Computed values

[DFT (r2SCAN)] orthorhombic Y₂Co₃Ge₅ (Ibam): Wulff shape elongation = 1.17, flatness of the crystal's equilibrium form = 1.054, fractional area of the dominant set of symmetry-equivalent faces on the Wulff polyhedron = 29 %, Wulff-shape surface energy Σγ_hkl A_hkl/ΣA_hkl = 1.29 J/m2, E_f of a 5 nm nanoparticle = -0.365 eV/atom, sphericity of the Wulff shape = 0.94
[DFT (r2SCAN)] tetragonal La₄Pb₂C (I4/mmm): Wulff shape elongation = 1, flatness of the crystal's equilibrium form = 1.722, fractional area of the dominant set of symmetry-equivalent faces on the Wulff polyhedron = 45 %, Wulff-shape surface energy Σγ_hkl A_hkl/ΣA_hkl = 0.62 J/m2, E_f of a 5 nm nanoparticle = -0.470 eV/atom, sphericity of the Wulff shape = 0.86
[DFT (r2SCAN)] orthorhombic gadolinium chromite: Wulff shape elongation = 1.01, flatness of the crystal's equilibrium form = 1.03, Wulff-shape surface energy Σγ_hkl A_hkl/ΣA_hkl = 1.68 J/m2, E_f of a 5 nm nanoparticle = -3.001 eV/atom
[DFT (r2SCAN)] orthorhombic Ba₂CuO₃ (Immm): Wulff shape elongation = 1.02, flatness of the crystal's equilibrium form = 1.184, fractional area of the dominant set of symmetry-equivalent faces on the Wulff polyhedron = 52 %, Wulff-shape surface energy Σγ_hkl A_hkl/ΣA_hkl = 0.53 J/m2, E_f of a 5 nm nanoparticle = -2.106 eV/atom, sphericity of the Wulff shape = 0.83
[DFT (r2SCAN)] tetragonal KSrNb₂O₆ (P4/mmm): Wulff shape elongation = 1.01, flatness of the crystal's equilibrium form = 1, Wulff-shape surface energy Σγ_hkl A_hkl/ΣA_hkl = 1.22 J/m2, E_f of a 5 nm nanoparticle = -2.855 eV/atom, sphericity of the Wulff shape = 0.92
[r²SCAN+rVV10] monoclinic V₅Te₈ (C2/m): Wulff shape elongation = 1.43, flatness of the crystal's equilibrium form = 2.08, fractional area of the dominant set of symmetry-equivalent faces on the Wulff polyhedron = 55 %, Wulff-shape surface energy Σγ_hkl A_hkl/ΣA_hkl = 0.33 J/m2, E_f of a 5 nm nanoparticle = -0.340 eV/atom
[r²SCAN+rVV10] Y3ThBi4 (Cmmm): Wulff shape elongation = 1.03, flatness of the crystal's equilibrium form = 1.002, fractional area of the dominant set of symmetry-equivalent faces on the Wulff polyhedron = 67 %, Wulff-shape surface energy Σγ_hkl A_hkl/ΣA_hkl = 0.70 J/m2, E_f of a 5 nm nanoparticle = -0.843 eV/atom, sphericity of the Wulff shape = 0.81
[DFT (r2SCAN)] tetragonal SrCrF₄ (I4/mcm): Wulff shape elongation = 1.07, flatness of the crystal's equilibrium form = 1, fractional area of the dominant set of symmetry-equivalent faces on the Wulff polyhedron = 35 %, Wulff-shape surface energy Σγ_hkl A_hkl/ΣA_hkl = 0.61 J/m2, E_f of a 5 nm nanoparticle = -3.427 eV/atom, sphericity of the Wulff shape = 0.93
[r²SCAN+rVV10] Ba6Zn2Ga (Fmmm): Wulff shape elongation = 1.01, flatness of the crystal's equilibrium form = 1.5, fractional area of the dominant set of symmetry-equivalent faces on the Wulff polyhedron = 32 %, Wulff-shape surface energy Σγ_hkl A_hkl/ΣA_hkl = 0.45 J/m2, E_f of a 5 nm nanoparticle = -0.052 eV/atom, sphericity of the Wulff shape = 0.90
[DFT (r2SCAN)] triclinic CuV₆O₁₅ (P1): Wulff shape elongation = 1.2, flatness of the crystal's equilibrium form = 1.66, fractional area of the dominant set of symmetry-equivalent faces on the Wulff polyhedron = 46 %, Wulff-shape surface energy Σγ_hkl A_hkl/ΣA_hkl = 0.476 J/m2, E_f of a 5 nm nanoparticle = -2.323 eV/atom, sphericity of the Wulff shape = 0.83
[DFT (r2SCAN)] orthorhombic ZrTi₂Ge (Cmcm): Wulff shape elongation = 1, flatness of the crystal's equilibrium form = 1.04, Wulff-shape surface energy Σγ_hkl A_hkl/ΣA_hkl = 1.929 J/m2, E_f of a 5 nm nanoparticle = -0.342 eV/atom, sphericity of the Wulff shape = 0.94
[r²SCAN+rVV10] Hg5Te4S (I-4): Wulff shape elongation = 1.091, flatness of the crystal's equilibrium form = 1, Wulff-shape surface energy Σγ_hkl A_hkl/ΣA_hkl = 0.27 J/m2, E_f of a 5 nm nanoparticle = -0.088 eV/atom, sphericity of the Wulff shape = 0.92